Calculated properties

[r²SCAN+rVV10] an O vacancy near the interface of HfO2/SiO2 on Si0.75Ge0.25(001) strained to Si, 2.6 Å into the amorphous SiO2 from interface 1, the upper (001) face of Si0.75Ge0.25 against SiO2, total charge 0, reaction: among the atoms of Si-Si + a free H atom, a step that breaks Si-H and forms Si-Si and Si-H (remark: one path at one site in one model; not checked against measurements): final-state energy relative to the neutral site and a free H atom = -2.82 eV